Computed values

Ba2InNbO6 (P4/mmm)
functional: r2SCAN meta-GGA
Ba 5p electron count per atom (filled states): 5.9
normalized first moment of the occupied Ba 5p projected density of states about the VBM: -11.61 eV
In 5s electron count per atom (filled states): 0.5
normalized first moment of the occupied In 5s projected density of states about the VBM: -5.90 eV
In 5p electron count per atom (filled states): 0.7
normalized first moment of the occupied In 5p projected density of states about the VBM: -3.95 eV

Cu<sub>2</sub>UO<sub>2</sub>(PO<sub>4</sub>)<sub>2</sub> (C2/m, monoclinic)
functional: r²SCAN+U
average Bader volume per Cu atom: 10.0 Å³
average Bader volume per U atom: 14.9 Å³
average Bader volume per P atom: 2.8 Å³
average Bader volume per O atom: 15.3 Å³

SrY<sub>2</sub>Te<sub>4</sub> (Pnma, orthorhombic)
functional: r²SCAN+rVV10
formation energy from the elements: -1.79 eV atom⁻¹

FeNiPt (Cc)
functional: r2SCAN meta-GGA
calculated band-gap energy (incl. SOC): 0.00 eV